monoclinic hafnium dioxide, Ti–F complex (Ti_{Hf}–F_{O}), O site (3 × Hf, 2.04–2.14 Å), q = +1 by r2SCAN meta-GGA -> Bader charge of O (one atom 2.0 Å from the defect's centre) -1.25 e, Bader charge of O (one atom 2.1 Å from the defect's centre) -1.21 e, Bader charge of O (one atom 2.2 Å from the defect's centre) -1.30 e, Bader charge of O (one atom 2.4 Å from the defect's centre) -1.32 e, Bader charge of Hf (one atom 2.7 Å from the defect's centre) 2.66 e, Bader charge of O (one atom 2.9 Å from the defect's centre) -1.28 e